Simulation summary

## beta-MoB2, biaxially strained by +1.5% in the (0001) plane
DFT (PBEsol) results
strain along the (0001) plane normal: -0.742 %

## layered LiCoO2 (R-3m), +0.75% biaxial strain in the (0001) plane
DFT (PBEsol) results
strain along the (0001) plane normal: -0.495 %

## hexagonal LaAuGe (P6_3mc, hexagonal), biaxially strained by +0.75% in the (0001) plane
r2SCAN meta-GGA results
strain along the (0001) plane normal: -0.906 %

## trigonal PdTe2 (P-3m1, trigonal), biaxially strained by +1.2% in the (0001) plane
DFT (PBEsol) results
strain along the (0001) plane normal: -1.430 %

## rhombohedral Ta2NbN3 (R32, rhombohedral), biaxially strained by +1.2% in the (0001) plane
r2SCAN meta-GGA results
strain along the (0001) plane normal: -0.400 %

## InAlN2 (R-3m), +2% biaxial strain in the (0001) plane
DFT (PBEsol) results
strain along the (0001) plane normal: -0.788 %

## H-phase Ti2AlN, biaxially strained by +1.2% in the (0001) plane
DFT (PBEsol) results
strain along the (0001) plane normal: -0.754 %

## trigonal MgZnSSe (P3m1, trigonal), biaxially strained by -1% in the (0001) plane
DFT (PBEsol) results
strain along the (0001) plane normal: 0.730 %